Simulation summary

a-InGaZnO₄ obtained at a quenching rate of 270 K ps⁻¹, In atom (bonded to 6 O; 3.86 Å from the defect) at an O vacancy (charge 0; the missing O was bonded to 1 In, 1 Ga and 2 Zn; nearest metals Ga at 1.5 Å, Zn at 1.8 Å, In at 2.3 Å, Zn at 2.6 Å and Ga at 3.4 Å)
functional: HSE06 on r2SCAN geometries
remark: such values missed their lab check, which had only other elements; a learned potential made the glass; the structure isn't a minimum in HSE06; includes a lasting rearrangement of the glass
C_Q(¹¹⁵In): 149 MHz